Computed values

formula, symmetry, theory, volume per atom [Å^3/atom]
Ge3Si3C2, "Pm, monoclinic", DFT-r2SCAN, 16.2
Y4PSe2Te, "P2/m, monoclinic", DFT-PBEsol, 24.2